DFT results

We ran the study of adsorption in HSE06 (starting from r2SCAN's structures) on the monoclinic Hf30AuSbC15Br29(001) surface in Cm and found that its adsorption energy of H by HSE06 is -0.59 eV, its adsorption energy of OH by HSE06 is 0.13 eV and its adsorption energy of H less that of OH by HSE06 is -0.71 eV.
We ran the study of adsorption in HSE06 (starting from r2SCAN's structures) on the tetragonal ThNd2O4Te(001) surface in P4/mmm and found that its adsorption energy of H by HSE06 is 1.24 eV.
When the trigonal Cu2Ti2Sc2C3(0001) surface in P-3m1 is calculated with the study of adsorption in HSE06 (starting from r2SCAN's structures), the adsorption energy of H by HSE06 is -0.11 eV.
We ran the study of adsorption in HSE06 (starting from r2SCAN's structures) on the orthorhombic ZrGeSi(021) surface in Cmcm and found that its adsorption energy of H by HSE06 is -0.19 eV, its adsorption energy of N by HSE06 is -0.85 eV and its adsorption energy of H less that of N by HSE06 is 0.65 eV.
When the (01-12) surface of Na2Ca2SiTe in R-3m (slab: large) is calculated with the study of adsorption in HSE06 (starting from r2SCAN+rVV10's structures) (remark: at this coverage), the adsorption energy of H by HSE06 is 0.42 eV.
We ran the study of adsorption in HSE06 (starting from r2SCAN's structures) on the shandite-type Sn2Ni3S2(0001) surface in R-3m and found that its adsorption energy of H by HSE06 is 0.04 eV, its adsorption energy of CO by HSE06 is -0.52 eV and its adsorption energy of H less that of CO by HSE06 is 0.56 eV.
We ran the study of adsorption in HSE06 (starting from r2SCAN's structures) on the (210) surface of ZrP2 in Pnma and found that its adsorption energy of H by HSE06 is 0.04 eV, its adsorption energy of OH by HSE06 is -1.18 eV and its adsorption energy of H less that of OH by HSE06 is 1.22 eV.
When the trigonal Ni9GeIr4Te25(0001) surface in P3 is calculated with the study of adsorption in HSE06 (starting from r2SCAN's structures), the adsorption energy of H by HSE06 is -0.27 eV, the adsorption energy of S by HSE06 is -0.25 eV and the adsorption energy of H less that of S by HSE06 is -0.01 eV.